[optB88-vdW//rev-vdW-DF2] CCHCHCO(ads) → CCHCHC(ads) + O(ads) on the Ir(100) surface (remark: not checked against measurements): reaction energy (each species adsorbed separately) = 0.21 eV
[rev-vdW-DF2] reaction W((CH3)3CN)2(N(CH3)2)2* → W((CH3)3CN)(N(CH3)2)2* + (CH3)3CN* on W(110) (remark: this method puts whole depositions too far uphill): reaction energy (each species adsorbed separately) = -1.70 eV
[rev-vdW-DF2//r2SCAN+rVV10] clean GaP(110) slab, etch step (*F)(*PH)GaF2 → the surface without it + GaF3(g) (GaF3 leaving; once the site has reacted with 3 HF), 1.25 nm² supercell (remark: not checked against measurements; it's only for a move to another site): reaction energy (to the adsorbed products, before desorption) = 0.04 eV
[optB88-vdW//rev-vdW-DF2] surface reaction RuH2(PF3)_ads → RuH2_ads + PF3_ads at the Al/Ru-terminated (110) surface of RuAl (remark: this method puts whole depositions too far uphill; a ligand is bound by another atom than usual): reaction energy (each species adsorbed separately) = -0.05 eV
[RPBE//rev-vdW-DF2] H2O* → OH* + H* on Mo(110) already carrying 12.5 × 10¹⁴ CO/cm², supercell area of 1.12 nm² (remark: not checked against measurements): reaction energy (each species adsorbed separately) = -0.75 eV
[HSE06-D3(BJ)//r2SCAN+rVV10 with a ωB97M-V cluster correction] Ge(111), with one H on each top Ge atom, etch step (*Ge)GeF3 + HF(g) + HF(g) → *GeH + GeF4(g) + HF(g) (HF breaking the last Ge-Ge back bond, with a second HF as the proton's relay; once the site has reacted with 2 HF), 1.25 nm² cell (remark: not checked against measurements; may include the relief of strain in an etched pit; other bonds change too): reaction energy (from the separated reactants to the adsorbed products, before desorption) = 0.80 eV
[optB88-vdW//rev-vdW-DF2] CH3CH2OH(ads) → CH3CH2O(ads) + H(ads) on MeCp-covered Ru(0001) (1.9 MeCp/nm²), supercell area of 1.59 nm² (remark: not checked against measurements): reaction energy (each species adsorbed separately) = -0.74 eV
[r2SCAN+rVV10//rev-vdW-DF2] the reaction SiH2CH2CHCH2* → SiHCH2CHCH2* + H* on Ni/Si-terminated NiSi(010) (axes b < a < c) (remark: not checked against measurements): reaction energy (each species adsorbed separately) = -0.28 eV
[RPBE//r2SCAN+rVV10] bare amorphous Al2O3, ligand transfer O* + TiF4 → O-TiF3* + F*, which hands F to a top Al atom (originally bonded to 3 O), 1.11 nm² cell (remark: not checked against measurements; includes a rearrangement of the surface; one patch of a glass that a learned potential made): reaction energy (from the separated reactants to the product) = -1.39 eV
[RPBE//rev-vdW-DF2] surface step CH3OH* → CH3* + OH* on aluminum/copper-terminated θ-CuAl2(101) (remark: not checked against measurements): reaction energy (each species adsorbed separately) = -1.32 eV
[RPBE//r2SCAN+rVV10] otherwise clean AlSb(110), reaction H* + H* → H2(g) (recombinative desorption) at two bonded surface atoms (Al-H and Sb-H), 1.61 nm² cell (remark: not checked against measurements): reaction energy (to the separated products) = -0.18 eV, reaction energy (to the adsorbed products, before desorption) = -0.11 eV, desorption energy of the gaseous product = -0.07 eV
[optB88-vdW//rev-vdW-DF2] dissociation of adsorbed SiI2 into adsorbed SiI and I on the Co/Si-terminated CoSi2(110) surface (remark: not checked against measurements; an adsorbate has partly split): reaction energy (each species adsorbed separately) = -0.44 eV